Simulation summary

Compound	Space group	System	Theory	Remark	Result
HfS2Te4Zr2	Cm	-	optB88-vdW	-	density of electronic states g(E) within roughly 0.4 eV on either side of the Fermi level 0.260 states/eV per atom
Co4Ge4Sn2Y	I-42m	-	HSE06	-	density of electronic states g(E) within roughly 0.4 eV on either side of the Fermi level 0.291 states/eV per atom
Ru5Si3	Pbam	-	MS-PBEl	-	density of electronic states g(E) within roughly 0.4 eV on either side of the Fermi level 0.717 states/eV per atom
Ca2Pt3InGa4	P-4m2	neutral Ca-on-Ga antisite (site 2 of 3), 30-atom cell	PBEsol	-	density of electronic states g(E) within roughly 0.4 eV on either side of the Fermi level 0.441 states/eV per atom
YScSn	P4/nmm	neutral Sc vacancy, 24-atom cell	r2SCAN	-	density of electronic states g(E) within roughly 0.4 eV on either side of the Fermi level 0.974 states/eV per atom
NbTa5	R-3m	-	HISS	-	density of electronic states g(E) within roughly 0.4 eV on either side of the Fermi level 0.773 states/eV per atom; Hill shear modulus 69.86 GPa; Young's modulus (Voigt–Reuss–Hill average) 188.7 GPa; frequency of the highest optical mode at Γ in the computed cell 303.1 cm^-1; ΔH_mix from the Fd-3m end members Nb and Ta -25.41 meV atom⁻¹; ν (Hill average) 0.351
Ru3Si2W	P4/mmm	substitutional Ge impurity at the Si site, 12.5% Ge doping	HSE06	-	density of electronic states g(E) within roughly 0.4 eV on either side of the Fermi level 0.303 states/eV per atom
CuN9Ta8	R3m	dopants close together	PBEsol	-	density of electronic states g(E) within roughly 0.4 eV on either side of the Fermi level 0.256 states/eV per atom; pair interaction energy (negative = attractive) -0.931 eV
gamma-Al4Cu9	-	-	PBEsol	-	density of electronic states g(E) within roughly 0.4 eV on either side of the Fermi level 0.185 states/eV per atom
Mo8NbW3	Cmmm	-	PBEsol	-	density of electronic states g(E) within roughly 0.4 eV on either side of the Fermi level 0.569 states/eV per atom
ScNbPd14	P4/mmm	neutral Pd vacancy (site 1 of 5), 32-atom cell	OFR2	-	density of electronic states g(E) within roughly 0.4 eV on either side of the Fermi level 1.035 states/eV per atom
MnSe	P63/mmc	(11-20) facet, 9.4 Å thick layer	LDA	not the ground state	density of electronic states g(E) within roughly 0.4 eV on either side of the Fermi level 1.009 states/eV per atom; electron spin polarization in an energy window around EF -22.91 %; largest local magnetic moment (spin contribution) 3.521 Bohr magnetons
Mg2RhZr	C2/m	neutral vacancy on the Rh sublattice, supercell of 32 atoms	r2SCAN	-	density of electronic states g(E) within roughly 0.4 eV on either side of the Fermi level 0.559 states/eV per atom
Al2Co2Ge	P-3m1	neutral Ge-on-Al antisite, supercell of 30 atoms	LDA	-	density of electronic states g(E) within roughly 0.4 eV on either side of the Fermi level 0.580 states/eV per atom
Ga2SrYZn2	C2/m	substitutional Ta impurity at the Sr site, 1 of 4 replaced	BEEF-vdW	-	density of electronic states g(E) within roughly 0.4 eV on either side of the Fermi level 0.377 states/eV per atom
D019 GaMn3	-	substitutional Hf impurity at the Mn site, 1 of 18 replaced	PBEsol	not the ground state	density of electronic states g(E) within roughly 0.4 eV on either side of the Fermi level 1.212 states/eV per atom; electron spin polarization in an energy window around EF 29.11 %; net spin magnetization integrated over the cell 24.01 Bohr magnetons; largest local magnetic moment (spin contribution) 1.660 Bohr magnetons